Simulation summary

As1 Br1 Sr2 (space group I4₁/amd, #141) by r2SCAN meta-GGA → bulk modulus B0 31 GPa
Ir1 Si1 Ta1 (space group Pnma, #62), Ag(Ta), dopant: Ag, 6.25% by DFT (PBEsol) → density of states N(E) averaged over approximately EF ± 0.4 eV 0.378 states/eV per atom
Mo1 Ti1 Zn2 Zr2 (space group Cmmm, #65) by DFT (PBEsol) → average volume per atom 17.0 Å³ per atom
Pt5 Rh4 (space group I4/mmm, #139) by PET-MAD-S 1.6 (machine-learned potential) → bulk modulus B0 235 GPa
Al6 As5 Sb1 (space group Pmm2, #25), neutral V(Al) (site 2 of 4), 48-atom cell, μi = μi(pure element) by r²SCAN+rVV10 → formation enthalpy 4.58 eV
Fe2Ni3Cu (space group P4/mmm), (110) surface, 7.0 Å film by N12 (remark: doubtful: it includes the strain energy of another functional's geometry) → surface formation energy 2.42 J m⁻²
W2Mo3S2Se8, Ta substituting for W (next to 6 Se) in a sheet, 25% Ta by DFT (PBEsol) → calculated maximum gap around the Fermi energy 1.515 eV, calculated occupied-unoccupied gap 0.000 eV
Ti3C2O (space group C2/m), (010) surface, 4.5 Å film by BEEF-vdW (remark: doubtful: it includes the strain energy of another functional's geometry) → surface formation energy 2.52 J m⁻²
Ba1 Ga3 Hg2 (space group P6/mmm, #191) by optB88-vdW → density of states N(E) averaged over approximately EF ± 0.4 eV 0.406 states/eV per atom
O5 Ti1 W1(010) surface (space group Cm, #8), film 7.6 angstroms in thickness by DFT (PBEsol) → E_vac − E_CBM 4.91 eV
Ag8 Pd1(100) surface (space group I4/mmm, #139), film 8.6 angstroms in thickness by HSE06 hybrid DFT → calculated bandgap energy 0.00 eV
Co1 Ir2 Pt1 (space group R3m, #160), neutral V(Ir) (next to 9 Ir and 3 Pt), 36-atom cell, μi = μi(pure element) by HSE06 hybrid DFT (remark: doubtful: it includes the strain energy of another functional's geometry) → formation enthalpy 1.34 eV
α-PbCl₂(001) surface, film 10.0 angstroms in thickness by TASK → ionization potential (IP) 7.63 eV
BaMg2Zn2Ge2 (space group R-3m) by DFT (PBEsol) → average volume per atom 21.3 Å³ per atom
beta-MoB₂ (space group R3̄m, #166) by DFT (PBEsol) → density of states N(E) averaged over approximately EF ± 0.4 eV 0.289 states/eV per atom
Hf3 Se4 Te2 (space group C2/m, #12), sheet, 1L nanosheet by HSE06+D3 → calculated bandgap energy 0.63 eV
Al4Zr2C5 (space group R-3m), B substituting for C (next to 5 Al), 1 in 15 by TM → density of states N(E) averaged over approximately EF ± 0.4 eV 0.218 states/eV per atom
Ga2 N1 Y4, (001) film, thickness ≈ 15 Å, indices referred to the ordered cell, In substituted for the outermost Y by HSE06 hybrid DFT → electron work function 3.39 eV
Br6 Tl2 Zr1 (space group C2/m, #12), Zn(Tl), 1 of 8 replaced by HSE06 hybrid DFT (remark: doubtful: it includes the strain energy of another functional's geometry) → substitutional energy 1.83 eV
B2 C1 Pt2 Th1(100) surface (space group I4/mmm, #139), film 3.8 angstroms in thickness by r2SCAN meta-GGA → density of states N(E) averaged over approximately EF ± 0.2 eV 0.438 states/eV per atom
half-Heusler HfPtPb(110) surface (space group F4̄3m, #216), film 6.8 angstroms in thickness by r2SCAN meta-GGA → average distance from each atom to its closest neighbor 2.763 angstrom, film thickness t from the outermost nuclear positions 5.419 angstrom, minimum interatomic distance 2.648 angstrom
ordered Ba₁.₅Sr₀.₅MgSi₂O₇ (space group Cm, #8) by HSE06 hybrid DFT → heat of formation -3.13 eV per atom
Cu2 Ge1 S2 Se1 (space group Cc, #9) by DFT-LDA (remark: doubtful: it includes the strain energy of another functional's geometry) → energy of mixing ΔE_mix (reference states: Cu₂GeSe₃ and Cu₂GeS₃, both in space group Cc) 9.957 meV atom⁻¹
Al5 Ni4 Ti1 (space group P4/mmm, #123) by r2SCAN meta-GGA → density of states N(E) averaged over approximately EF ± 0.4 eV 0.490 states/eV per atom
15R-SiC, Pt(Si) (site 4 of 5), 1 of 35 replaced by HSE06 hybrid DFT (remark: doubtful: it includes the strain energy of another functional's geometry) → substitutional energy 5.50 eV
Cs1 H2 I1 (space group Pmmn, #59) by PBEsol+D3(BJ) → CBM effective mass 1.01 m₀
Cl2 I2 Mg1 Rb2(100) surface (space group I4/mmm, #139), film 12.7 angstroms in thickness by HSE06 hybrid DFT → surface formation energy 0.17 J m⁻²
Ag1 Cu6 Ir1 (space group P4/mmm, #123) by r2SCAN meta-GGA → density of states N(E) averaged over approximately EF ± 0.4 eV 0.562 states/eV per atom
Al2 Mo3 Ti3(101̄0) surface (space group R32, #155), film 6.1 angstroms in thickness by r²SCAN+SOC (remark: doubtful: it includes the strain energy of another functional's geometry) → surface formation energy 2.37 J m⁻²
Ba3 Ga5 (space group P6₃/mmc, #194) by HSE06 hybrid DFT → density of states N(E) averaged over approximately EF ± 0.4 eV 0.334 states/eV per atom
ordered Ga₀.₈Al₀.₂As₀.₂Sb₀.₈ (space group R3m, #160) by r2SCAN meta-GGA → density of states N(E) averaged over approximately EF ± 0.4 eV 0.043 states/eV per atom
Ga1 Mn3 (space group P2₁/m, #11), Pb(Ga), 1 of 8 replaced by DFT (PBEsol) (remark: doubtful) → substitutional energy 2.65 eV